First-principles data

With r²SCAN, we obtain for NiFe3S6 [Cm] a D_calc of 3.94 g cm⁻³, an E_hull (compound itself excluded from the hull) of 119 meV atom⁻¹, an E_coh of 4.05 eV per atom and an electronic density of states at the Fermi level N(E_F) of 0.31 per eV per atom.